Calculated properties

Calculations on MgInH<sub>5</sub> [Immm] with DFT-PBEsol yield an E<sub>onset</sub> (α = 10 μm⁻¹) of 3.003 eV, a R at 589 nm of 19.28 %, an optical constant n at 589 nm of 2.566, an imaginary refractive index (589 nm) of 0.000, an optical constant n at 193 nm of 1.583 and an imaginary refractive index (193 nm) of 1.885.

With hybrid DFT (HSE06), we obtain for InGa6P4Sb3 [Cm] a calculated smallest direct gap of 0.743 eV.

Calculations on LiFeI<sub>4</sub> [P2/m] with rev-vdW-DF2 yield a density of states N(E) averaged over approximately E<sub>F</sub> ± 0.2 eV of 1.002 states/eV per atom, a spin polarisation near the Fermi level of -28.19 % and a highest spin moment of any atom of 3.324 μ_B.

Calculations on In<sub>4</sub>B<sub>2</sub>P<sub>5</sub>Sb [P3m1] (constrained to the Ga<sub>4</sub>B<sub>2</sub>P<sub>5</sub>Sb lattice) with M06-SX yield a calculated bandgap of 0.00 eV.

Calculations on La<sub>2</sub>Bi<sub>4</sub>O<sub>9</sub> [C2] with DFT-PBEsol yield an average volume per atom of 16.4 Å³ per atom.

With DFT-PBEsol, we obtain for silver gallium ditelluride [Amm2] a density of states N(E) averaged over approximately E<sub>F</sub> ± 0.4 eV of 0.267 states/eV per atom.

With DFT (r2SCAN), we obtain for Hf<sub>5</sub>C<sub>4</sub>O [R-3m] a C<sub>33</sub> of 430.6 GPa, a C<sub>44</sub> of 153.3 GPa, a polycrystalline Poisson's ratio ν (Hill average) of 0.211, an isotropic aggregate V<sub>P</sub> of 5.960 km s⁻¹, a transverse wave speed c<sub>T</sub> in a polycrystalline solid of 3.605 km s⁻¹ and a Θ<sub>D</sub> (elastic) of 512.4 K.

Calculations on TaPt<sub>3</sub> [Pm-3m] (+1% (110) biaxial strain) with LAK yield a density of states N(E) averaged over approximately E<sub>F</sub> ± 0.2 eV of 1.159 states/eV per atom and a ⟨v<sub>F</sub>⟩ of 2.641 10⁵ m/s.

Calculations on Na<sub>2</sub>SiSe<sub>3</sub> [P2<sub>1</sub>/c] (constrained to the Ag<sub>2</sub>SiSe<sub>3</sub> lattice) with hybrid DFT (HSE06) yield a calculated smallest direct gap of 3.384 eV.

With hybrid DFT (HSE06), we obtain for Mg5HgS4Se2 [P3m1] an E<sub>onset</sub> (α = 10 μm⁻¹) of 4.284 eV, a R at 589 nm of 14.59 %, an optical constant n at 589 nm of 2.236, an imaginary refractive index (589 nm) of 0.001, an optical constant n at 193 nm of 2.833 and an imaginary refractive index (193 nm) of 0.924.

With PET-MAD-S 1.6 (machine-learned potential), we obtain for Nb<sub>11</sub>W [Immm] (at a pressure of 10 GPa) an average volume per atom of 16.7 Å³ per atom.

With TPSS, we obtain for CaCd2SSe2 [Imm2] an average volume per atom of 30.4 Å³ per atom.